ordered Cd0.8Hg0.2Se(100) in I-4m2, no. 119 (t_film = 8.6 Å) was studied in HSE06, where its mean distance to the nearest neighbour equals 2.603 Å, its distance between the film's outermost nuclei equals 6.963 Å and its shortest distance between two atoms equals 2.591 Å.
Within HSE06, FrLiMgTe2(100) in I-4m2, no. 119 (t_film = 6.9 Å) is found to have a mean distance to the nearest neighbour of 2.922 Å, a distance between the film's outermost nuclei of 4.914 Å and a shortest distance between two atoms of 2.579 Å.
The (110) surface of Cs2SeCl6 in Fm-3m (7.3 Å film) was studied in HSE06, where its mean distance to the nearest neighbour equals 2.651 Å, its distance between the film's outermost nuclei equals 6.959 Å and its shortest distance between two atoms equals 2.327 Å.
Within r2SCAN, YTi2Co3(110) in P4/mmm, no. 123 (t_film = 6.3 Å) is found to have a mean distance to the nearest neighbour of 2.494 Å, a distance between the film's outermost nuclei of 5.168 Å and a shortest distance between two atoms of 2.338 Å.
CoB(110) in Pnma, no. 62 (t_film = 6.5 Å) was studied in PBEsol, where its mean distance to the nearest neighbour equals 1.910 Å, its distance between the film's outermost nuclei equals 5.722 Å and its shortest distance between two atoms equals 1.761 Å.
Within r2SCAN, Ti2Ru(110) in Cmcm, no. 63 (t_film = 8.9 Å) is found to have a mean distance to the nearest neighbour of 2.506 Å, a distance between the film's outermost nuclei of 8.058 Å and a shortest distance between two atoms of 2.415 Å.
Y3CuZn2(110) in P4/mmm, no. 123 (t_film = 9.8 Å) was studied in r2SCAN, where its mean distance to the nearest neighbour equals 2.905 Å, its distance between the film's outermost nuclei equals 7.560 Å and its shortest distance between two atoms equals 2.803 Å.
Within HSE06, SrNiF4(010) in Cmc2_1, no. 36 (t_film = 21.5 Å) (remark: not the ground state) is found to have a mean distance to the nearest neighbour of 2.069 Å, a distance between the film's outermost nuclei of 20.38 Å and a shortest distance between two atoms of 1.957 Å.
TaAlB(100) in Cmcm, no. 63 (t_film = 8.2 Å) was studied in r2SCAN, where its mean distance to the nearest neighbour equals 2.201 Å, its distance between the film's outermost nuclei equals 6.855 Å and its shortest distance between two atoms equals 1.700 Å.
The (110) surface of V3PN in Cmcm (8.8 Å film) was studied in r2SCAN, where its mean distance to the nearest neighbour equals 2.010 Å, its distance between the film's outermost nuclei equals 7.934 Å and its shortest distance between two atoms equals 1.876 Å.
The (001) surface of Cr2Al3 in P4132 (9.7 Å film) was studied in PBEsol (remark: doubtful), where its mean distance to the nearest neighbour equals 2.493 Å, its distance between the film's outermost nuclei equals 9.108 Å and its shortest distance between two atoms equals 2.239 Å.
The (10-10) surface of CaMgPt2Al2 in P-3m1 (3.8 Å film) was studied in r2SCAN, where its mean distance to the nearest neighbour equals 2.543 Å, its distance between the film's outermost nuclei equals 3.394 Å and its shortest distance between two atoms equals 2.380 Å.
Within HSE06, the (110) surface of K3NbSe2Te2 in Fmm2 (8.1 Å film) is found to have a mean distance to the nearest neighbour of 2.788 Å, a distance between the film's outermost nuclei of 7.097 Å and a shortest distance between two atoms of 2.349 Å.
Within HSE06, Ga2Al5N7(001) in C2/m, no. 12 (t_film = 12.8 Å) is found to have a mean distance to the nearest neighbour of 1.962 Å, a distance between the film's outermost nuclei of 11.87 Å and a shortest distance between two atoms of 1.914 Å.
Within rVV10, a two-dimensional (2D) nanosheet of low-temperature CrI3 (1-layer) is found to have a mean distance to the nearest neighbour of 2.756 Å, a height between the outermost atoms of 3.175 Å and a lattice constant a of 6.944 Å.
A (11-20) film of Zr4CSb2As (about 7 Å thick, with P for the outermost Sb) was studied in PBEsol, where its mean distance to the nearest neighbour equals 2.488 Å, its height between the outermost atoms equals 6.231 Å and its distance from a replaced site to the nearest atom of the rest of the film equals 2.612 Å.
A two-dimensional (2D) nanosheet of Sr2SeBr2 in R-3m, no. 166 (3 layers thick) was studied in HSE06+D3, where its mean distance to the nearest neighbour equals 3.058 Å, its height between the outermost atoms equals 26.39 Å and its mean spacing of the layers equals 9.825 Å.
Within r2SCAN, Hf2Ni3Cu4(001) in C2/m, no. 12 (t_film = 6.0 Å) is found to have a mean distance to the nearest neighbour of 2.502 Å, a distance between the film's outermost nuclei of 4.126 Å and a shortest distance between two atoms of 2.360 Å.
Rb2LiRhBr6(11-20) in P-3m1, no. 164 (t_film = 14.5 Å) was studied in HSE06, where its mean distance to the nearest neighbour equals 2.700 Å, its distance between the film's outermost nuclei equals 14.42 Å and its shortest distance between two atoms equals 2.475 Å.
Bi3SbTe6(010) in P2_1/m, no. 11 (t_film = 4.3 Å) was studied in PBEsol, where its mean distance to the nearest neighbour equals 2.853 Å, its distance between the film's outermost nuclei equals 3.767 Å and its shortest distance between two atoms equals 2.809 Å.
Within r2SCAN, IrNi(10-10) in R-3m, no. 166 (t_film = 5.3 Å) is found to have a mean distance to the nearest neighbour of 2.482 Å, a distance between the film's outermost nuclei of 4.423 Å and a shortest distance between two atoms of 2.436 Å.
TaGa2Al(100) in I4/mmm, no. 139 (t_film = 7.6 Å) was studied in r2SCAN, where its mean distance to the nearest neighbour equals 2.685 Å, its distance between the film's outermost nuclei equals 5.956 Å and its shortest distance between two atoms equals 2.653 Å.
Ca2RhGeSn(010) in C2/m, no. 12 (t_film = 4.4 Å) was studied in r2SCAN, where its mean distance to the nearest neighbour equals 2.658 Å, its distance between the film's outermost nuclei equals 2.752 Å and its shortest distance between two atoms equals 2.361 Å.
Within r2SCAN, the (001) surface of Al2VO5 in Cmcm (4.8 Å film) is found to have a mean distance to the nearest neighbour of 1.762 Å, a distance between the film's outermost nuclei of 3.539 Å and a shortest distance between two atoms of 1.716 Å.